First-principles data

We ran DFT (r2SCAN) on Ba₂CmIrO₆ (Fm3̄m, no. 225) and found that its E_form (SOC) is -2.543 eV atom⁻¹ and its density of states at the Fermi energy including spin-orbit interaction is 0.33 per eV per atom.